{"formula": "thermal ALD of Rh on Rh(111) using Rh(C2H4)2(acac) and O3", "case": "doses: 10 Pa for 2 s then 100 Pa for 10 s, with 5 s purges, acac: acetylacetonate", "xc": "a mean-field microkinetic model on rev-vdW-DF2 (worse than guessing on published processes)", "remark": "this model missed its lab check; depends on steps whose barriers are unknown; the model has no sink for the precursor's carbon, so any that stays limits growth; self-limited growth, with solid RhO2 favoured", "net Rh gain per ALD cycle at a substrate temperature of 100 °C [atoms/nm²]": 0.37}
{"formula": "CH3N(C)CHCH2N(CH2)CH2(a) → CH3N(C)CHCH2(a) + CH2NCH2(a), CoAl(110), Al/Co termination", "xc": "harmonic transition-state theory on RPBE//rev-vdW-DF2", "log10 k_fwd (s⁻¹) at 200 °C": 5.1, "log10 k_fwd (s⁻¹) at 300 °C": 6.6, "log10 k_fwd (s⁻¹) at 400 °C": 7.7, "log10(k_rev/s⁻¹) at 300 °C, per site at unit coverages": -4.2}
{"formula": "interstitial H in amorphous In-Ga oxide (In:Ga = 1:2)", "case": "charge -1, with H bonded to In at 1.87 Å, In at 1.88 Å, and 2.47 Å from the nearest O", "xc": "r2SCAN", "remark": "a learned potential made the glass; this method's wavenumbers just missed their lab check", "highest hydrogen mode frequency, harmonic [1/cm]": 1655, "Bader atomic charge of H [e]": -0.46}
{"formula": "CaCu2Sn2", "sg": "C2/m", "case": "r2SCAN structure, axes b < c < a", "xc": "r²SCAN + Boltzmann transport with a constant mean free path", "remark": "not checked against measurements", "transverse orbital magnetoresistance ratio averaged over three axes for field times mean free path of 100 T nm [%]": 1.2, "transverse orbital magnetoresistance ratio averaged over three axes for field times mean free path of 1000 T nm [%]": 34, "longitudinal Lorentz-force magnetoresistance Δρ/ρ0 (three-axis mean, B × mean free path = 100 T nm) [%]": 0.46, "longitudinal Lorentz-force magnetoresistance Δρ/ρ0 (three-axis mean, B × mean free path = 1000 T nm) [%]": 14}
{"formula": "first transition state in the aqueous oxidation of the Si-Si bond of SiF3-SiH3 (a cluster model of silicon) by H2O2", "case": "3 further explicit waters, etchant at 1 mol/L, multistep oxidation; at this point: Si-O forms", "xc": "B3LYP-D4/C-PCM", "length of the Si–Si bond to the leaving group [Å]": 2.342, "unsigned wavenumber of the imaginary mode [1/cm]": 110, "Si-O distance (forming bond) [Å]": 2.265, "∠(incoming group···central atom–leaving group) [°]": 83}
{"formula": "reaction SiCl(SH)(g) + e⁻ → SiCl⁺(g) + SH(g) + 2e⁻", "xc": "CCSD(T)//ωB97X-D3(BJ)", "remark": "not checked against measurements", "0 K thermochemical threshold energy [eV]": 10.92}
{"formula": "CH4 on Ru(0001) with 6.9 preadsorbed CH3 per nm²", "case": "surface cell area 1.02 nm²", "xc": "rev-vdW-DF2", "q_Bader(ads) [e]": -0.02, "ΔΦ_ads [eV]": 0.12, "highest-frequency harmonic mode of the adsorbate [1/cm]": 3050}
{"formula": "hydrogen-terminated silicon (100)-(2×1) with singly capped dimer atoms, modified by adding 0.8 × 10¹⁴ cm⁻² of HCl", "case": "recoil ejection of H from the surface, PKA: H with 1 H–Si bond to the surface, depth from topmost atom: 0.49 Å, direction: outward normal, cell: 1.18 nm², temperature: 0 K", "xc": "r²SCAN molecular dynamics", "remark": "not checked against measurements", "estimated outward kinetic energy of the ejected H atom after a recoil of 3.693 eV [eV]": 0.09, "estimated outward kinetic energy of the ejected H atom after a recoil of 5.203 eV [eV]": 1.65}
{"formula": "bare W(110)", "case": "reaction HfCp(NMe2)3 → C11H22HfN3* + H* (by C-H scission; HfCp(NMe2)3 = (cyclopentadienyl)tris(dimethylamido)hafnium) at a full inhibitor layer of aniline (bound by aniline → C6H6N* + ½ H2; 2.0 per nm²), 1.48 nm² cell", "xc": "r²SCAN+rVV10", "remark": "not checked against measurements; its electronic state is in doubt", "activation barrier relative to the adsorbed state [eV]": 0.62}
{"formula": "β-Si3N4(0001) with surface densities of 6.0 nm⁻² for NH2 and 6.0 nm⁻² for NH", "case": "band of the antisymmetric N-C stretch of CH3 bonded to N (mixed with the skeletal bend at Si bonded to C and three N; 2 modes per cell) at the reacting site after the step N-H* + SiMe2(NMe2)2 → N-SiMe(NMe2)2* + CH4, cell area 1.5 nm²", "xc": "rev-vdW-DF2", "remark": "the product may have lower forms", "mean bond distance of the stretching bonds [Å]": 1.453}
{"formula": "intact O2 molecule in the interstitial space of amorphous In–Ga–Zn oxide (In/Ga/Zn = 4/1/1)", "case": "at the edge of a void, where it stays an S = 1 O2 molecule at net charge 0, neither O attached to a metal atom", "xc": "DD-PBE0", "remark": "a learned potential made the glass; not checked against measurements, and a related check on crystals missed; one site in one model", "effective two-electron correlation energy (U_eff) [eV]": -0.29}
{"formula": "tetragonal (P42/nmc) ZrO2 with V on 12.5% of the cation sites and compensating vacancies on 3.12% of the cation sites", "case": "stress-free, one quasi-random Zr27V4O64 cell", "xc": "HSE06 on r²SCAN+rVV10 geometries", "remark": "not checked against measurements; the tetragonal cell is distorted, and is tetragonal only on average", "calculated VBM–CBM gap (counting any defect levels) [eV]": 3.56}
{"formula": "gas-phase formation of W(SiH3)Cl4 and SiH3Cl from WCl5 and Si2H6 by silylation", "xc": "PBE0-D3(BJ)//ωB97X-D3(BJ)", "remark": "not checked against measurements; strong spin-orbit coupling is left out", "ΔH‡(298 K) relative to separated reactants on the doublet surface [kJ mol⁻¹]": 93.1}
{"formula": "monoclinic β-Ga2O3 (C2/m) with 2.5% of the Ga atoms replaced by Ti (9.5×10²⁰ cm⁻³)", "case": "periodically repeated neutral dopants, site with 6 O neighbors, r2SCAN lattice constants of the pristine host, no SOC", "xc": "r2SCAN", "remark": "not checked against measurements; dopant states pin the Fermi level, so the carrier count is an estimate", "fraction of the conduction band edge state on titanium [%]": 0.9, "minority-minus-majority spin splitting of the conduction band minimum (CBM) [eV]": 0.008}
{"formula": "reduced-density amorphous InGaZnO4 (ρ = 5.53 g cm⁻³)", "case": "H atom (of a hydroxyl; nearest O at 0.996 and 1.62 Å; its O has In at 2.09 Å (which has 5 O), In at 2.14 Å (6 O), In at 2.52 Å (7 O)) at interstitial H (charge +1; as a hydroxyl; nearest metals Zn at 2.5 Å, In at 2.6 Å, In at 2.6 Å, In at 2.7 Å and Ga at 2.9 Å)", "xc": "HSE06 on r²SCAN geometries", "remark": "such values missed their lab check, which had only other elements; a learned potential made the glass", "²H quadrupole coupling constant C_Q [MHz]": 0.200, "electric field gradient asymmetry parameter": 0.03}
{"formula": "Al0.75Sc0.25N:Mg,O (rock salt, Mg cation fraction 2.08%, O anion fraction 2.08%)", "case": "fully relaxed, single Al35Sc12MgN47O SQS", "xc": "LDA", "remark": "not checked against measurements", "lattice parameter a [Å]": 4.141}
{"formula": "polar orthorhombic (Pca21) ZrO2 with Sc on 6.25% of the cation sites and compensating vacancies on 1.56% of the O sites", "case": "(111) film at 0% biaxial strain, one quasi-random Zr30Sc2O63 cell, single domain, axis 1 the long one and 3 along the polarization as counted from fluorite", "xc": "PBEsol", "remark": "not checked against measurements", "C11 [GPa]": 354, "C22 [GPa]": 367, "C33 [GPa]": 368, "C23 [GPa]": 126, "C13 [GPa]": 112, "C12 [GPa]": 144}
{"formula": "an isolated pair of neutral Br and Kr atoms", "case": "lowest electronic state found, positive if the Kr end is positive", "xc": "scalar-relativistic r²SCAN", "dipole moment at a separation of 0.3 Å [D]": 0.20, "dipole moment at a separation of 0.35 Å [D]": -0.36, "dipole moment at a separation of 0.4 Å [D]": 0.06, "dipole moment at a separation of 0.45 Å [D]": 0.41, "dipole moment at a separation of 0.5 Å [D]": 0.34, "dipole moment at a separation of 0.6 Å [D]": 0.54}
{"formula": "cubic rocksalt (B1) AlN with 16.7% erbium substitution on the cation sublattice", "case": "fully relaxed, single Al40Er8N48 SQS", "xc": "r²SCAN+rVV10", "remark": "not checked against measurements", "lattice parameter a [Å]": 4.218}
{"formula": "gas-phase reaction AsH2(NEt2) → AsH3 + EtN=CHMe", "xc": "PBE0-D3(BJ)", "remark": "not checked against measurements", "ΔH_298K for the reaction [kJ mol⁻¹]": 44.1, "reaction entropy ΔSr (298 K, 1 bar) [J/(mol K)]": 165}
{"formula": "one F atom replacing one O atom in amorphous In-Ga-Zn oxide (In:Ga:Zn atomic ratio 2:1:3)", "case": "O site originally coordinated by Ga (1.89 Å) and two In (2.09, 2.19 Å), EF at the CBM, referenced to ½F2 and ½O2", "xc": "HISS", "remark": "a learned potential made the glass; not checked against measurements; one site in one model; may include the glass's own relaxation", "energy of formation for charge state -1 [eV]": 0.90}
{"formula": "[Al(H2O)6]³⁺(aq) + C6H12NO4⁻(aq) ⇌ [Al(C6H13NO4)(OH)(H2O)4]²⁺(aq) + H2O", "case": "ligand, in any protonation state: bicinate", "xc": "r²SCAN-D4/SMD//B3LYP-D4 with no outer waters", "remark": "the same calculation in ωB97M-V/SMD missed its lab check; the method's mean absolute error on like measurements is 8.8 log units", "lg K for complex formation at 25 °C": 20.2}
{"formula": "gas-phase reaction CoCp(CO)(NCMe) → CoCp(NCMe) + CO", "case": "NCMe: acetonitrile", "xc": "a collision-limit estimate on r²SCAN-D4//PBE0-D3(BJ)", "remark": "not checked against measurements; a ground state's spin is unsure", "log10 of the upper-bound first-order rate constant (s⁻¹) in the high-pressure limit at 200 °C": -0.1, "log10 of the upper-bound first-order rate constant (s⁻¹) in the high-pressure limit at 300 °C": 3.1, "log10 of the upper-bound first-order rate constant (s⁻¹) in the high-pressure limit at 400 °C": 5.4}
{"formula": "In-Ga-Zn oxide (amorphous, 1:1:4 metal atomic ratio)", "case": "Zn atom (bonded to 3 O and 1 H; to 4 O without the defect; 1.72 Å from the defect) at an O vacancy holding one H (charge -1; as H on metal; the missing O was bonded to 1 In and 2 Zn; nearest metals Zn at 1.9 Å, Zn at 1.9 Å, In at 2.5 Å, Zn at 3.0 Å and Ga at 3.1 Å)", "xc": "HSE06 on r²SCAN geometries", "remark": "such values missed their lab check; a learned potential made the glass; metals trap two of the electrons, and in HSE06 such forms are almost never as stable as charge +1; includes a lasting rearrangement of the glass; the sign means little, as η is near 1", "nuclear quadrupole coupling constant C_Q of ⁶⁷Zn [MHz]": 15.1}
{"formula": "an O vacancy holding one H in amorphous In-Ga-Zn oxide (In:Ga:Zn = 2:1:1)", "case": "charge +1, with H bonded to Zn at 1.65 Å, Zn at 1.81 Å, and 2.72 Å from the nearest O", "xc": "r2SCAN", "remark": "a learned potential made the glass; this method's wavenumbers just missed their lab check", "highest hydrogen mode frequency, harmonic [1/cm]": 1440, "Bader atomic charge of H [e]": -0.45}
{"formula": "monoclinic zirconium oxide", "sg": "P2_1/c, no. 14", "case": "substitutional La on the Zr site (LaZr), charge 0, spin 1/2, about C1 symmetry, nucleus: Zr with 7 O at 2.04 to 2.26 Å, 3.18 Å from the atom with the most spin", "xc": "HSE06", "remark": "a lower, rearranged state exists; the isotropic part is numerically unsure by about 3 MHz; the isotropic part lacks core polarization", "smallest-magnitude principal value of the ⁹¹Zr hyperfine tensor [MHz]": 4.20, "⁹¹Zr principal hyperfine coupling constant of intermediate magnitude [MHz]": 4.30, "A(⁹¹Zr) principal value (largest in magnitude) [MHz]": 4.73}
{"formula": "ordered In0.75Al0.25As", "sg": "P-43m, no. 215", "case": "substitutional N on the As site (NAs), chemically ordered alloy, elemental reservoirs (Δμi = 0 for all species)", "xc": "r²SCAN+rVV10 with HSE06 band edges", "remark": "not checked against measurements", "defect formation energy with EF halfway between the VBM and CBM [eV]": 1.06, "favored charge state for the Fermi level at the gap center [e]": 0.00}
{"formula": "the aqueous cleavage of the Si-N bond of SiF2-NH in the ring SiF2NH(SiH2NH)2 (a cluster model of silicon nitride) by F⁻", "case": "3 further explicit waters, etchant at 1 mol/L, associative path", "xc": "LC-ωPBE-D3(BJ)/SMD//B3LYP-D4", "remark": "this method missed its lab check", "free energy of adduct intermediate IM3 with respect to the isolated reactants at 25 °C [kJ mol⁻¹]": 7.6, "Gibbs free energy change at 25 °C on going from the separated reactants to transition state 4 (breaking of the Si-N bond) [kJ mol⁻¹]": 14.9, "relative free energy of the product complex (PC) at 25 °C, with the sum of the isolated reactants set to zero [kJ mol⁻¹]": -33.4}
{"formula": "bare hexagonal La2O3(0001)", "case": "reaction MoO2Cl2 → MoO2Cl* + Cl* (dissociative adsorption), 1.20 nm² surface cell", "xc": "ωB97M-V//r²SCAN+rVV10", "remark": "not checked against measurements", "reactant adsorption energy (negative if bound) [eV]": -2.52, "overall reaction energy, from the separated reactants to the product [eV]": -3.09}
{"formula": "gas-phase reaction Fe(iPr-amd)2 + HF → FeF(iPr-amd) + HiPr-amd", "case": "iPr-amd: N,N'-diisopropylacetamidinato", "xc": "ωB97M(2)//PBE0-D3(BJ)", "remark": "not checked against measurements", "ΔH_298K for the reaction [kJ mol⁻¹]": 2.4}
{"formula": "the 180° domain wall on (11-20) in wurtzite AlN", "case": "the armchair inversion boundary, at -2% biaxial strain across the polar axis", "xc": "r²SCAN+rVV10", "remark": "this method missed its lab check", "lattice expansion perpendicular to the wall plane [pm]": 3}
{"formula": "w-AlN:Y with Y at 8.33% of cation sites, located in every other (0001) cation plane", "case": "variable-cell relaxation to zero stress, Al44Y4N48 supercell, single-domain state", "xc": "r²SCAN+rVV10", "remark": "this method missed its lab check", "piezo coefficient d33 [pm/V]": 6.5, "piezo coefficient d31 [pm/V]": -2.7, "piezo coefficient d15 [pm/V]": -3.5, "d33,f of a substrate-clamped film along the c axis [pm/V]": 4.67}